Calculated properties

Calculations on HfAlZrO<sub>x</sub> glass (Hf:Al:Zr = 45:29:26) with r²SCAN+rVV10 (remark: a learned potential made the glass) yield a density of 6.969 g/cm³, a Young's modulus of 144 GPa, a mean coordination of the cations of 5.95, a mean bond length of 2.046 Å and a formation energy of -3.57 eV/atom.
With r²SCAN with HSE06's shift, we obtain for ZnInGaZrO<sub>x</sub> glass (Zn:In:Ga:Zr = 36:35:23:6) (remark: a learned potential made the glass) a refractive index at 633 nm of 2.055.
With r2SCAN, we obtain for InSnSiO<sub>x</sub> glass (In:Sn:Si = 65:21:14) (remark: a learned potential made the glass) a static dielectric constant of 14.7.
With r²SCAN with HSE06's shift, we obtain for ZrScAlNbO<sub>x</sub> glass (Zr:Sc:Al:Nb = 66:22:6:6) (remark: a learned potential made the glass) a calculated Tauc gap of 4.77 eV and a refractive index at 633 nm of 2.167.
Calculations on amorphous Hf51Al27Zr17Si5 oxynitride with 21% N with r2SCAN (remark: a learned potential made the glass) yield a static dielectric constant of 19.6.
Calculations on amorphous Al59Hf28Zr13 oxide with r²SCAN with HSE06's shift (remark: a learned potential made the glass) yield a calculated Tauc gap of 5.55 eV and a refractive index at 633 nm of 1.900.
Calculations on SnInWO<sub>x</sub> glass (Sn:In:W = 71:21:8) with r2SCAN (remark: a learned potential made the glass) yield a static dielectric constant of 15.3.
Calculations on HfAlTaO<sub>x</sub> glass (Hf:Al:Ta = 50:37:13) with r2SCAN (remark: a learned potential made the glass) yield a static dielectric constant of 15.8.